Calculated properties

In experiments on CaS (Fm-3m), the density is 2.602 g/cm³ (oldhamite, at STP) and the cohesive energy is 222 kcal/mol. Calculations on rock-salt CaS in Fm-3m with r²SCAN yield a density of 2.59 g/cm³, an energy above competing phases of -399 meV/atom and a cohesive energy of 4.98 eV/atom.
With r²SCAN, we obtain for Mg3Si4(BF4)6F16 in C2 a density of 2.29 g/cm³, an energy above competing phases of 6 meV/atom and a cohesive energy of 5.13 eV/atom.
With r2SCAN+rVV10, we obtain for Sn3Sc2N4 in No. 156 a density of 5.23 g/cm³, an energy above competing phases of 65 meV/atom, a cohesive energy of 5.17 eV/atom and a states at Fermi level of 0.18 per eV per atom.
Calculations on Sc4B3Bi in No. 8 with r²SCAN yield a density of 5.21 g/cm³, an energy above competing phases of 55 meV/atom, a cohesive energy of 5.32 eV/atom and a states at Fermi level of 0.43 per eV per atom.
Calculations on GeSi2N4 in P63/m with r²SCAN yield a density of 3.99 g/cm³, an energy above competing phases of 2 meV/atom and a cohesive energy of 5.53 eV/atom.
Calculations on Cu2ZnI4 in I-42m with r²SCAN yield a density of 5.29 g/cm³, an energy above competing phases of 13 meV/atom and a cohesive energy of 2.45 eV/atom.
Calculations on Ru3Mn in No. 59 with r²SCAN yield a density of 11.09 g/cm³, an energy above competing phases of 49 meV/atom, a cohesive energy of 5.54 eV/atom and a states at Fermi level of 0.78 per eV per atom.
Calculations on FeNi2Ge3 in Pnma with r²SCAN yield a density of 8.06 g/cm³, an energy above competing phases of 56 meV/atom, a cohesive energy of 4.40 eV/atom and a states at Fermi level of 0.28 per eV per atom.
Calculations on Tc3Nb5O23 in No. 146 with r²SCAN yield a density of 4.02 g/cm³, an energy above competing phases of 28 meV/atom and a cohesive energy of 5.94 eV/atom.
Calculations on BiInCs2 in No. 73 with r²SCAN yield a density of 5.03 g/cm³, an energy above competing phases of 75 meV/atom and a cohesive energy of 1.93 eV/atom.
With r2SCAN+U, we obtain for AlMn4F15 in No. 15 a density of 3.63 g/cm³ and an energy above competing phases of 14 meV/atom.
Calculations on BaGeO2 in No. 57 with r²SCAN yield a density of 5.35 g/cm³.
Calculations on Pd5IrZr2 in No. 123 with r²SCAN yield a density of 11.85 g/cm³, an energy above competing phases of 36 meV/atom, a cohesive energy of 5.68 eV/atom and a states at Fermi level of 0.36 per eV per atom.
Calculations on VMnSe3F in No. 8 with r2SCAN+rVV10 yield a density of 5.15 g/cm³, an energy above competing phases of 48 meV/atom, a cohesive energy of 4.21 eV/atom and a states at Fermi level of 0.40 per eV per atom.
With r²SCAN, we obtain for TiMnN in No. 123 a density of 5.95 g/cm³, an energy above competing phases of 58 meV/atom, a cohesive energy of 5.47 eV/atom and a states at Fermi level of 0.53 per eV per atom.
Calculations on Ir2Ni2S5 in No. 82 with r2SCAN+rVV10 yield a density of 7.62 g/cm³, an energy above competing phases of 1 meV/atom, a cohesive energy of 5.00 eV/atom and a states at Fermi level of 0.45 per eV per atom.
With r²SCAN, we obtain for Th2Tc3Co in C2/m a density of 12.05 g/cm³, an energy above competing phases of 13 meV/atom, a cohesive energy of 6.01 eV/atom and a states at Fermi level of 0.64 per eV per atom.
Calculations on W2ZnO6 in No. 31 with r2SCAN+U yield a density of 8.41 g/cm³ and an energy above competing phases of 115 meV/atom.
Calculations on Ga2Te in No. 141 with r2SCAN+rVV10 yield a density of 5.31 g/cm³, a cohesive energy of 3.08 eV/atom and a states at Fermi level of 0.007 per eV per atom.
With r2SCAN+rVV10, we obtain for IrPt2CoTe6 in No. 160 a density of 10.06 g/cm³, an energy above competing phases of 103 meV/atom, a cohesive energy of 4.26 eV/atom and a states at Fermi level of 0.56 per eV per atom.
Calculations on Cr3NiO6 in No. 7 with r2SCAN+U yield a density of 5.37 g/cm³ and a states at Fermi level of 0.316 per eV per atom.
Calculations on Yb2La2Te5 in No. 63 with r2SCAN+rVV10 yield a density of 6.81 g/cm³, an energy above competing phases of 46 meV/atom, a cohesive energy of 4.65 eV/atom and a states at Fermi level of 0.55 per eV per atom.
Calculations on ThCoCl6 in No. 14 with r2SCAN+U+rVV10 yield a density of 4.06 g/cm³ and an energy above competing phases of 40 meV/atom.
With r²SCAN, we obtain for ZnFe2Mn in No. 123 a density of 7.51 g/cm³, an energy above competing phases of 84 meV/atom, a cohesive energy of 3.48 eV/atom and a states at Fermi level of 0.61 per eV per atom.